First-principles data

Q: What does GW (G0W0@PBE) give for fluorite magnesium fluoride?
A: The computed VBM–CBM gap is 10.08 eV.
In the lab, MgF2 (P42/mnm) shows a band gap of 12.2 eV.

Task: estimate the DFT (r2SCAN) result for hexagonal close-packed titanium (+0.5% isotropic strain within the (0001) plane) (remark: without LO-TO splitting).
Answer: top zone-centre optical mode 172 cm⁻¹

Task: estimate the DFT (PBE) result for cubic HgLu₂S₄ [Fd3̄m].
Answer: computed VBM–CBM gap 0.37 eV

Task: estimate the DFT (PBEsol) result for HfZrSe4 [P-4m2].
Answer: atomic volume 23.3 Å³/atom